We ran SOGGA on La$_2$GaSe (space group R$\bar{3}$m) (remark: doubtful) and found that its ⟨v$_F$⟩ is 3.809 10⁵ m/s.